## CH₃NCH₂/W(110)
RPBE//rev-vdW-DF2 results
remark: the same calculation in rev-vdW-DF2 missed its lab check
adsorption energy E_ads (negative = bound): -1.78 eV
formation energy relative to CH₄(g), NH₃(g) and H₂(g): 1.54 eV

## Ni in place of one Rh atom 3.3 Å below the Si-terminated MnP-type RhSi(011) surface, axes b < a < c
r2SCAN+rVV10 on rescaled rev-vdW-DF2 geometries results
remark: the same calculation in rev-vdW-DF2 missed its lab check on pure metals
formation energy of substitutional Ni with respect to elemental solid Rh and ferromagnetic bulk Ni: 0.71 eV

## amorphous In-Zn oxide (In:Zn = 1:1), In atom (bonded to 6 O at 2.09 to 2.52 Å), defect-free, quenched sample 2
r2SCAN results
remark: such values missed their lab check, which had only other elements; a learned potential made the glass
C_Q(¹¹⁵In): -224 MHz
η (EFG): 0.20

## ordered Hf₀.₅Zr₀.₅O₂ (P1̄, triclinic), Y replacing Zr, ordered alloy
r2SCAN with HSE06 band edges + a polaron self-interaction correction results
remark: a charge may not be stable; less sure for a partly filled d or f shell; the host's gap may be too narrow; the carriers probably lie mostly on the host's atoms; this method missed its lab check
(+1/0) defect level above the top of the valence band: 0.65 eV
(+1/0) defect level below the bottom of the conduction band: 4.73 eV
(0/−1) defect level above the top of the valence band: 0.79 eV
(0/−1) defect level below the bottom of the conduction band: 4.59 eV

## c-Si, C–vacancy pair, charge +1, spin 1/2, about C3v symmetry, nucleus: Si with 3 Si at 2.34 to 2.37 Å, 4.34 Å from the atom with the most spin, mean of 3 alike
HSE06 results
remark: sensitive to the k-mesh; rough, as it's sensitive to the k-mesh; the isotropic part lacks core polarization
isotropic hyperfine constant a(²⁹Si): -4.08 MHz
anisotropic ²⁹Si hyperfine constant b (A∥ = a + 2b): -1.24 MHz

## OH-terminated amorphous SiO₂ (4.1 OH nm⁻²), reaction OH* + HexSH → C6H13S* + H2O (HexSH = hexanethiol), lateral cell area 1.45 nm², under 10 Pa of gas
transition-state theory on HSE06-D3(BJ)//r2SCAN+rVV10 results
remark: not checked against measurements; one patch of a glass that a learned potential made; the slab has a lower form
Ea,des of the gaseous product at 250 °C (Arrhenius): 0.25 eV
log10 of the rate coefficient for desorption of the gaseous product in s⁻¹ at 250 °C: 11.9

## a-InGaZnO (In:Ga:Zn = 1:1:2), O atom (bonded to 2 In and 1 Ga; 3.30 Å from the defect) at interstitial H (charge -1; as a hydroxyl; nearest metals Ga at 2.5 Å, Zn at 2.8 Å, In at 2.9 Å, Ga at 3.0 Å and Zn at 3.3 Å)
r2SCAN results
remark: such values missed their lab check; a learned potential made the glass; metals trap two of the electrons, and in HSE06 such forms are almost never as stable as charge +1; includes a lasting rearrangement of the glass
electric quadrupole coupling constant C_Q of the O-17 nucleus: 5.47 MHz
η (EFG): 0.63

## HfSiO4 (I41/amd), interstitial H next to interstitial H, charge -1, spin 1/2, about C2 symmetry, nucleus: H with 1 H at 1.24 Å and 1 Si at 1.58 Å, part of the defect and with the most spin, mean of 2 alike
r2SCAN on HSE06 geometries results
remark: this charge is never the stable one
isotropic component of the ¹H hyperfine tensor: 572 MHz
T(¹H) (A∥ = A_iso + 2T): 8.46 MHz
atomic spin population (Voronoi partitioning): 0.321 electrons

## fluorinated bixbyite In₂O₃(111) with a bridging F density of 3.4 nm⁻², after 2-for-1 replacement of 0.6 O nm⁻² by F, removal of one surface atom as InF3(g), 1.78 nm² surface cell
HSE06//r2SCAN+rVV10 results
remark: not checked against measurements; an upper bound
lowest removal energy found among the sites, with any ligands supplied by the surface: 6.31 eV

## ferroelectric LiTaO3 (R3c), W on Li's site
HSE06 results
remark: spin-orbit coupling matters here, and is left out; less sure for a partly filled d or f shell; the host's gap is unsure
(+1/−1) defect level above the top of the valence band: 4.52 eV
(+1/−1) defect level below the bottom of the conduction band: 0.97 eV

## a-InGaZnO (In:Ga:Zn = 1:2:1), O atom (bonded to 2 In and 2 Ga; 3.51 Å from the defect) at interstitial H (charge -1; as H on metal; nearest metals Zn at 1.6 Å, In at 1.9 Å, Ga at 2.8 Å, In at 2.9 Å and In at 2.9 Å)
r2SCAN results
remark: such values missed their lab check; a learned potential made the glass; usually not the lowest form at this charge
electric quadrupole coupling constant C_Q of the O-17 nucleus: 3.34 MHz
η (EFG): 0.54

## bare monoclinic-phase ZrO₂ (1̄11) substrate, surface Zr atom (bonded to 6 O, and to O of the adsorbate; 1.0 Å below the adsorbate-free surface's top heavy atom; one of 2 alike) beside intact adsorbed acetylacetone (enol), adsorption density 0.75 nm⁻²
HSE06 ΔSCF on r2SCAN+rVV10 geometries results
remark: its lab check passed, but had no case like this; at best metastable, as a reacted form is lower; less sure for a transition metal in a compound
Zr 3d5/2 CLS relative to the substrate component: 0.06 eV

## Si–N bond cleavage in the silicon oxynitride cluster model Si(OSiH₃)₂(NH₂)-NHSiH₃ by HF in aqueous solution, extra explicit H2O: 3, etchant: 1 M, path: second alternative to the lowest found, mechanism: associative
ωB97M-V/SMD//B3LYP-D4 results
remark: this method missed its lab check; ωB97M-V's Si-N barriers are far below those from measured etch rates
effective activation Gibbs energy at 25 °C (maximum rise above the lowest preceding minimum, reactants included): 75.8 kJ/mol

## gaseous IrCp(NMe3), name: (cyclopentadienyl)(trimethylamine)iridium
r2SCAN-D4//ωB97X-D3(BJ) results
remark: not checked against measurements
adiabatic ionization energy (AIE) including structural rearrangement of the cation: 5.30 eV
adiabatic EA with rearrangement of the anion: 0.28 eV
anion vertical detachment energy (after anion rearrangement): 0.76 eV

## Si(001) surface with a 2×1 surface unit cell and Cl termination, neutral Al atom on Si's site, 2.36 nm² surface cell
r2SCAN+rVV10 results
remark: this method missed its lab check
surface-layer segregation energy, referenced to the ninth layer, negative if favourable: -0.76 eV
segregation energy from the ninth to the second atomic layer, negative if favourable: 0.01 eV
segregation energy from the ninth to the third atomic layer (between the dimer rows), negative if favourable: -0.22 eV
segregation energy from layer 9 to layer 3 (beneath a dimer row), negative if favorable: 0.11 eV
segregation energy to the 4th atomic layer from the 9th, between the dimer rows (negative = energetically favored): -0.14 eV
layer-9-to-layer-4 segregation energy, beneath-dimer-row position, negative values favour segregation: 0.10 eV

## the reaction CH3Cl* → CH3* + Cl* on Si-terminated CoSi2(111)
RPBE//rev-vdW-DF2 results
ETS relative to the gas-phase reactant: 1.35 eV

## reaction Mo(N(CH3)2)3N* → Mo(N(CH3)2)3* + N* on Mo/N-terminated β-Mo2N(001)
rev-vdW-DF2 results
remark: this method missed its lab check; no saddle, as the path falls straight to the products
ΔE_max of the proposed path vs. adsorbed reactant: 0.85 eV

## the reaction Ru(cyclo[C(CH2CH2)CHCHCHCH])(dmpd)* → Ru(dmpd)* + cyclo[C(CH2CH2)CHCHCHCH]* on Ru(10-11), dmpd: 2,4-dimethylpentadienyl
optB88-vdW//rev-vdW-DF2 results
remark: the same calculation in rev-vdW-DF2 missed its lab check
activation energy from the adsorbed reactant: 0.24 eV

## Si-terminated Mo₃Si(110) with additional Si adatoms on top, surface cell area 1.35 nm²
rev-vdW-DF2 results
remark: not checked against measurements
integral formation energy per adsorbate at 0.7 nm⁻², SiH₄(g)/H₂(g) references: -0.57 eV
integral formation energy per adsorbate at 3.0 nm⁻², SiH₄(g)/H₂(g) references: -0.58 eV
integral formation energy per adsorbate at 5.9 nm⁻², SiH₄(g)/H₂(g) references: -0.55 eV
integral formation energy per adsorbate at 8.9 nm⁻², SiH₄(g)/H₂(g) references: -0.42 eV
integral formation energy per adsorbate at 11.8 nm⁻², SiH₄(g)/H₂(g) references: -0.33 eV
integral formation energy per adsorbate at 14.8 nm⁻², SiH₄(g)/H₂(g) references: -0.25 eV

## Ca-alloyed SrTiO₃ perovskite with 6 Ca on the Sr sublattice per 8 formula units, one quasi-random atomic arrangement, lattice vectors frozen at their stress-free values, symmetry P42mc, pseudo-cubic axes a, b, c from shortest to longest, one domain at 0 K
PBEsol results
remark: the same calculation in r2SCAN+rVV10 missed its lab check; the perovskite cell's tilts and polarity may come from its cation order; the cell is polar, so this may be a frozen ferroelectric's response; omits the quantum motion that keeps real SrTiO3 non-polar
b-axis large-signal dielectric constant κ for a ±1 MV/cm field swing: 149
induced polarization ΔP along b at E = 1 MV/cm: 13.07 μC/cm²
stored energy density at 1 MV/cm along the b axis: 5.84 J/cm³

## free-standing (100) film of 8 cation layers cut from body-centred tetragonal (P42/mnm) AlN, indexing cell: 5.3 × 5.3 × 3.1 Å, adsorbates: none
r2SCAN+rVV10 results
remark: not checked against measurements; the k-mesh can miss a band edge
ionisation potential averaged over the two faces: 5.86 eV
mean of the top- and bottom-surface EAs: 2.09 eV
theoretical energy gap (counting any surface states): 3.78 eV

## GaAl7N8 (Cm), Fe on Al's site, an ordered alloy, on the 2a site with 4 N neighbours at a mean 1.90 Å
r2SCAN with HSE06 band edges results
remark: a charge may not be stable; this method missed its lab check
most positive stable charge state: 2 e

## a-InGaZnO (In:Ga:Zn = 4:1:1), In atom (bonded to 6 O; 3.81 Å from the defect) at an O vacancy (charge +2; the missing O was bonded to 3 In and 1 Zn; nearest metals In at 2.4 Å, In at 2.6 Å, Zn at 2.6 Å, In at 2.7 Å and In at 3.3 Å)
r2SCAN results
remark: not checked against measurements; a learned potential made the glass; without the cell's charged background, about 0.2 eV higher per unit of positive charge; with the core hole its sign may differ
In 1s binding energy shift in the initial-state approximation, relative to the In mean in the pristine film: -0.40 eV
defect-induced initial-state shift in the In 1s binding energy of the same atom: -0.24 eV

## a-Al₂O₃ between molybdenum (110) contacts, O atom (bonded to 2 Al at 1.67 to 1.70 Å with an angle of 149°; 5.4 Å into the amorphous Al2O3 from the electrode's outer plane) in a stack
r2SCAN results
remark: one small model of the interface; the stack has a lower, rebuilt form
Bader partial charge q of oxygen (ground state): -1.70 e
number of screening electrons drawn onto the core-hole atom in states within roughly 1 eV of the Fermi energy: 0.00

## reaction Ir(EtCp)(chd)(g) + 69/4 O2(g) → Ir(s) + 13 CO2(g) + 17/2 H2O(g), chd: 1,3-cyclohexadiene
RPBE//rev-vdW-DF2 results
remark: this method missed its lab check, putting depositions too far uphill
E_elec(products) − E_elec(reactants): -71.07 eV
reaction Gibbs energy at 200 °C with all gaseous species at partial pressures of 1 bar: -72.64 eV
reaction Gibbs energy at 300 °C with all gaseous species at partial pressures of 1 bar: -73.06 eV
reaction Gibbs energy at 400 °C with all gaseous species at partial pressures of 1 bar: -73.48 eV

## RhI on Al/Rh-terminated RhAl(110)
r2SCAN+rVV10//rev-vdW-DF2 results
remark: the same calculation in rev-vdW-DF2 missed its lab check
formation energy, ΔE_form, using solid Rh, HI gas and H₂ gas as references: -1.23 eV

## amorphous In-Zn-O with In:Zn = 2:1, O atom (neighbours In at 2.10 Å (which has 4 O), In at 2.20 Å (6 O), In at 2.21 Å (5 O), In at 2.29 Å (6 O); 3.2 Å from the defect) at an O vacancy (charge +1; the missing O was bonded to 3 In; nearest metals In at 1.9 Å, In at 2.1 Å, In at 2.2 Å, Zn at 3.5 Å and Zn at 3.6 Å)
r2SCAN results
remark: not checked against measurements; a learned potential made the glass; the structure isn't a minimum in HSE06; it may ionize in a larger cell; this form is never the stable one in HSE06
¹⁷O isotropic hfcc: -48.5 MHz
smallest-magnitude ¹⁷O A-tensor principal component: -39.3 MHz
principal ¹⁷O HFCC (middle in magnitude): -39.6 MHz
¹⁷O hyperfine coupling Azz (largest-magnitude principal value): -66.5 MHz

## amorphous In-Ga-O with In:Ga = 3:1, O atom (bonded to 4 In; to 3 In without the defect; 2.70 Å from the defect) at interstitial H (charge -1; as H on metal; nearest metals In at 1.8 Å, In at 2.2 Å, In at 2.5 Å, In at 3.0 Å and In at 3.1 Å)
r2SCAN results
remark: such values missed their lab check; a learned potential made the glass; usually not the lowest form at this charge
electric quadrupole coupling constant C_Q of the O-17 nucleus: -2.41 MHz
η (EFG): 0.49

## orthorhombic Ni₃Sb, after r2SCAN structural relaxation, unit cell with a < c < b
r2SCAN with spin–orbit coupling + Boltzmann transport with a constant mean free path results
remark: the same calculation in r2SCAN missed its lab check
apparent carrier concentration from the magnitude of the mean Hall coefficient at 295 K: 44.2 ×10²² cm⁻³
ratio of Hall mobility to mean free path (in nm) at 295 K: 0.162 cm²/Vs

## one Cu atom on free-standing graphene with a single C vacancy under 6% biaxial tensile strain
rev-vdW-DF2 on r2SCAN+rVV10 geometries results
remark: the same calculation in r2SCAN+rVV10 missed its lab check
adsorption energy at the most stable site, relative to the isolated atom (positive = bound): 5.15 eV
transition-state energy relative to the isolated atom, for passage through the sheet: -4.92 eV
energy of the most strongly bound site measured from the adatom state on the pristine sheet: -4.52 eV
ΔETS for passing through the sheet (ref. adatom on pristine sheet): -4.29 eV

## β-Si₃N₄(0001) surface terminated with 6.0 NH₂ and 6.0 NH per nm², band of the C-C stretch of CH bonded to two C and Hf (mixed with the skeletal bend at Hf bonded to five C and three N; the lower in wavenumber of 2 such; one mode per cell) at the reacting site after the step N-H* + HfCp(NMe2)3 → N-Hf(C5H5)(NMe2)2* + HNMe2, cell area 1.5 nm²
PBEsol results
remark: such values missed their lab check in r2SCAN+rVV10; the product may have lower forms
harmonic vibrational frequency: 1139 cm^-1

## ZnGaInO₄ (P2/m, monoclinic), interstitial F atom paired with Mg replacing Zn, Ga and Zn ordered in rows, charge 0, spin 1/2, about C1 symmetry, nucleus: Mg with 1 F at 1.88 Å and 5 O at 1.96 to 2.18 Å, part of the defect, 2.18 Å from the atom with the most spin
DD-PBE0 on HSE06 geometries results
remark: a lower, rearranged state exists; the isotropic part lacks core polarization
A_iso(²⁵Mg): 0.89 MHz
axial component b of the ²⁵Mg hyperfine tensor (A∥ = A_iso + 2b): -0.41 MHz